{"formula": "O3 on unpassivated GaP(110)", "case": "coverage 0.80 per nm², reacted: split into O (on Ga and P), PO (with P from the surface, on Ga) and O (on Ga), 2 O-O bonds opened", "xc": "r2SCAN+rVV10", "length of the shortest adsorbate-to-surface O-Ga bond [Å]": 1.90, "length of the shortest adsorbate-to-surface O-P bond [Å]": 1.54}